Compound & System & Theory & Average nearest-neighbor distance [Å] & Slab thickness d between the centres of the outermost atoms [Å] & Separation of the closest pair of atoms [Å] \\
\hline
dhcp Co & (0001) surface, t_film = 18.2 Å & GGA-PBE & 2.457 & 16.13 & 2.431 \\